According to r2SCAN ΔSCF on r2SCAN+rVV10 geometries, an O atom (in F4HO2W; bonded to O and W) of the adsorbed product of the step O-WF5* + H2O2 → O-WF4(OOH)* + HF (earlier: WF6 binds at O-H and loses F as HF) on α-cristobalite SiO₂(101) surface with 4.9 single silanol groups per nm² (coverage 0.61 × 10¹⁴ cm⁻²) (remark: its lab check passed, but had no case like this; the product may have lower forms) has an initial-state term of ΔE_B(O 1s) relative to the substrate line of 2.42 eV.
According to r2SCAN ΔSCF on r2SCAN+rVV10 geometries, an O atom (bonded to C, and to Cu of the surface; accepting an H bond from O) of intact adsorbed acetylacetone (enol) on bare Cu₂O (111) substrate (coverage 0.81 × 10¹⁴ cm⁻²) (remark: not checked against measurements; another termination may be more stable; the surface is metastable, as it has a lower form; includes a rearrangement of the slab) has an initial-state part of the O 1s shift (relative to O bonded to C in gaseous Hacac) of 2.12 eV.
According to r2SCAN ΔSCF on r2SCAN+rVV10 geometries, an O atom (bonded to O, and to N of the surface) of intact adsorbed O3 on aminated m-HfO₂(001) surface with bridging NH₂ and bridging OH coverages of 3.8 and 3.8 nm⁻², respectively (coverage 0.95 × 10¹⁴ cm⁻²) (remark: its lab check passed, but had no case like this; the surface is metastable, as it has a lower form; at best metastable, as a reacted form is lower; a bond of the surface opens) has an initial-state term of ΔE_B(O 1s) relative to the substrate line of 3.09 eV.
According to r2SCAN ΔSCF on r2SCAN+rVV10 geometries, an O atom (in CO; bonded to C) of reacted Mo(CO)6 (split into C5MoO5 (on Ge and Si) and CO (on Si)) on bare Si₀.₅Ge₀.₅(100) slab with surface dimers buckled in a p(2 × 2) pattern (coverage 0.82 × 10¹⁴ cm⁻²) (remark: not checked against measurements; one random arrangement of the alloy; other products may be lower) has an initial-state part of the O 1s shift (relative to O bonded to C in gaseous hexacarbonylmolybdenum) of 1.04 eV.
At the r2SCAN ΔSCF on r2SCAN+rVV10 geometries level, an O atom (in C4H10AlO; bonded to C and Al, and to Ti of the surface) of the adsorbed product of the step AlMe2(OiPr) → AlMe(OiPr)* + Me* on bare TiN (100) substrate (coverage 0.86 × 10¹⁴ cm⁻²) (remark: not checked against measurements; the program warned about the relaxation's electronic state; the product may have lower forms) shows an initial-state part of the O 1s shift (relative to O bonded to C and Al in gaseous AlMe2(OiPr), after adding the adsorbate-free surface's work function) of 0.44 eV.
According to PBEsol ΔSCF on HSE06 geometries, an O atom (bonded to 2 Si at 1.62 to 1.66 Å with an angle of 129°; 5.2 Å from the defect's centre; 0.8 Å into the amorphous SiO2 from the interface) at interstitial H (charge 0; spin moment 1 μB; 0.9 Å into the amorphous SiO2 from the interface) in a stack of SiO₂ on strained Si₀.₇₅Ge₀.₂₅(001) lattice-matched in plane to Si (remark: atoms' shifts narrowly missed their lab check; one small model of the interface; the alloy is an ordered stand-in) has an O 1s initial-state shift referenced to the same atom without the defect of -0.04 eV and a final-state component of the O 1s CLS vs. the same atom in the defect-free cell of -0.06 eV.
At the r2SCAN ΔSCF on r2SCAN+rVV10 geometries level, an O atom (bonded to C; one of 2 alike) of intact adsorbed Mo(CO)6 on adsorbate-free Ta(110) (coverage 0.81 × 10¹⁴ cm⁻²) (remark: not checked against measurements) shows an initial-state part of the O 1s shift (relative to O bonded to C in gaseous hexacarbonylmolybdenum, after adding the adsorbate-free surface's work function) of -0.38 eV.
According to r2SCAN ΔSCF on r2SCAN+rVV10 geometries, an O atom (bonded to C; one of 2 alike) of intact adsorbed dicobalt hexacarbonyl tert-butylacetylene on clean, distorted cubic TaN(100) surface (coverage 0.65 × 10¹⁴ cm⁻²) (remark: not checked against measurements; the thin slab distorts; the surface is metastable, as it has a lower form; a lower magnetic state wasn't used; partly dissociated, with a bond stretched by over 18%; the slab is probably too thin, so it may be 0.4 eV off) has an initial-state part of the O 1s shift (relative to O bonded to C in gaseous CCTBA, after adding the adsorbate-free surface's work function) of -1.55 eV.
At the r2SCAN ΔSCF on r2SCAN+rVV10 geometries level, an O atom (bonded to O and 3 Ti of the surface) of adsorbed atomic O on (001)-oriented anatase TiO₂ after surface hydroxylation (4.7 × 10¹⁴ terminal OH groups/cm²) (coverage 0.78 × 10¹⁴ cm⁻²) (remark: the real surface's full reconstruction is left out; a bond of the surface opens) shows an initial-state term of ΔE_B(O 1s) relative to the substrate line of 2.22 eV.
At the PBEsol ΔSCF on HSE06 geometries level, an O atom (bonded to 2 Si at 1.62 to 1.66 Å with an angle of 136°; 3.6 Å from the defect's centre; 0.5 Å into the amorphous SiO2 from the interface) at a Si dangling bond (backed by three Si, a centre of the Pb family) (charge 0; spin moment 1 μB; 1.1 Å into the Si from the interface) in a stack of SiO₂ layer on the (111) surface of silicon (remark: atoms' shifts narrowly missed their lab check; one small model of the interface) shows an initial-state part of ΔE_B(O 1s) w.r.t. the mean E_B of interior sites in amorphous SiO₂ with the defect absent of 0.08 eV and a core-hole relaxation contribution to the O 1s chemical shift vs. the defect-free a-SiO₂ interior average of -1.19 eV.